Computed values

| compound | symmetry | theory | log moment slope with log volume | hydrostatic bulk modulus [GPa] |
|---|---|---|---|---|
| Al$_{5}$Co$_{2}$Y$_{3}$ | #127 | r2SCAN | 6.07 | 87.0 |
| ZrMn12 | C2 | r2SCAN | 0.93 | 67.3 |
| LaNbSi | P4/nmm | r2SCAN | 1.76 | 66.7 |
| In$_{3}$Sc$_{2}$Ti | #65 | r2SCAN | 0.75 | 78.4 |
| YFe2 | I41/amd | r2SCAN | 0.84 | 95.6 |
| EuRbS$_{4}$Si | #19 | r2SCAN+rVV10 | 0.09 | 24.2 |
| OSc$_{3}$Zn | #176 | r2SCAN | 0.13 | 94.1 |
| As$_{3}$Fe$_{2}$Ti$_{4}$ | #38 | r2SCAN | 1.45 | 148 |
| Co$_{9}$Nb$_{2}$Ta | #166 | r2SCAN | 1.50 | 242 |
| FeO$_{5}$Y$_{2}$ | #62 | r2SCAN+U | 0.26 | 149 |
| As$_{3}$MnRh$_{6}$Si | #187 | r2SCAN | 0.28 | 201 |
| B$_{2}$Fe$_{7}$Sc$_{3}$ | #166 | r2SCAN | 1.10 | 144 |
| Fe$_{8}$GeHf$_{3}$ | #160 | r2SCAN | 1.04 | 155 |
| MnPd$_{3}$ | #139 | r2SCAN | 0.28 | 159 |
| O$_{24}$P$_{6}$Ti$_{3}$V$_{2}$W | #146 | r2SCAN+U | 0.23 | 132 |
| Cu$_{3}$La$_{2}$RuSn$_{4}$ | #115 | r2SCAN | 2.59 | 89.0 |
| Au$_{3}$Co$_{2}$Zr$_{3}$ | #189 | r2SCAN | 3.41 | 147 |
| Co2HfGe | Fm-3m | r2SCAN | 0.98 | 189 |
| BiCrIrO$_{6}$ | #102 | r2SCAN+U | 0.74 | 182 |
| CuO$_{6}$Pt$_{2}$Rh | #65 | r2SCAN | 0.37 | 213 |
| YSc5In6 | Immm | r2SCAN | 0.52 | 69.5 |
| Fe$_{4}$P$_{2}$Sc | #136 | r2SCAN | 1.17 | 129 |
| Ba$_{5}$Ga$_{3}$ | #140 | r2SCAN | 4.13 | 17.9 |
| BiO$_{6}$Sr$_{3}$ | #14 | r2SCAN | 0.25 | 92.9 |